First-principles data

1. hydroxylated monoclinic HfO$_{2}$ ($\bar{1}$11) facet with 2.3 terminal OH and 2.3 μ-OH groups per nm², F atom (bonded to Si, and to Hf of the surface; one of 2 alike) of intact adsorbed SiF4, surface coverage 0.76 nm⁻²: r2SCAN on r2SCAN+rVV10 geometries ground-state q$_{Bader}$(F) -0.83 e, q$_{Bader}$(F) with the core hole (hole charge included) -0.04 e, increase in the adsorbate's Bader electron population with the core hole (an overestimate of the charge transfer) 0.18, full span of initial-state F 1s XPS shifts within the set of like atoms (highest − lowest) 0.33 eV
2. fluorinated α-Al2O3(0001), with 5.1 terminal F and 5.1 bridging F per nm², surface F atom (bonded to 3 Al; 2.3 Å below the surface's top heavy atom; one of 7 alike): r2SCAN on r2SCAN+rVV10 geometries ground-state q$_{Bader}$(F) -0.91 e, q$_{Bader}$(F) with the core hole (hole charge included) -0.10 e
3. α-cristobalite SiO$_{2}$(101) with 4.9 Q³ silanols/nm², F atom (in ClF2; bonded to Cl; F-Cl 1.64 Å) of reacted ClF3 (split into ClF2HO (with OH from the slab, with no bond to the surface) and F (on Si)), surface coverage 0.61 nm⁻²: r2SCAN on r2SCAN+rVV10 geometries (remark: other products may be lower; less sure, as electrons probably drifted into a level that the hole pulls down) q$_{Bader}$(F) with the core hole (hole charge included) 0.13 e, increase in the adsorbate's Bader electron population with the core hole (an overestimate of the charge transfer) 0.33
4. Ru(0001), with a quarter layer of O in hcp hollows (2×2), F atom (in a molecule with no bond to the surface; bonded to Cl; F-Cl 1.67 Å) of intact adsorbed ClF3, coverage 0.99 per nm²: r2SCAN on r2SCAN+rVV10 geometries (remark: partly dissociated, with a bond stretched by over 18%; at best metastable, as a reacted form is lower) ground-state q$_{Bader}$(F) -0.41 e
5. β-Si$_{3}$N$_{4}$ (0001) facet functionalized with OH at 6.0/nm² and NH at 6.0/nm², F atom (bonded to N of the surface; accepting an H bond from O) of reacted F2 (split into HF (with H from the slab, with no bond to the surface) and F (on N)), surface coverage 0.67 nm⁻²: r2SCAN on r2SCAN+rVV10 geometries (remark: the surface is metastable, as it has a lower form; other products may be lower; less sure, as electrons probably drifted into a level that the hole pulls down) q$_{Bader}$(F) with the core hole (hole charge included) 0.10 e, increase in the adsorbate's Bader electron population with the core hole (an overestimate of the charge transfer) 0.49